First-principles data

Crystal & Symmetry & Functional & Result \\
\hline
neodymium uranium sulfide (Nd2US5) & #62 & r2SCAN meta-GGA & Bader volume averaged over Nd sites 18.7 Å^3; Bader volume averaged over U sites 18.8 Å^3; Bader volume averaged over S sites 25.4 Å^3 \\
intermetallic PdPtAuZn & #99 & r2SCAN meta-GGA & reflectivity at 450 nm 54 %; reflectivity at 550 nm 61 %; reflectivity at 633 nm 62 %; reflectivity at 650 nm 61 % \\
palladium bismuth telluride (Pd9Bi2Te) & #123 & r2SCAN meta-GGA & V/N 17.1 Å^3/atom \\
cesium mercury bromide (CsHg2Br5) & #11 & r2SCAN+rVV10 & 5p orbital population per Cs atom (occupied states) 6.0; Cs 5p-band center vs. VBM (occupied states) -6.59 eV; 5d orbital population per Hg atom (occupied states) 9.9; Hg 5d-band center vs. VBM (occupied states) -5.67 eV; 4p orbital population per Br atom (occupied states) 5.6; Br 4p-band center vs. VBM (occupied states) -1.36 eV \\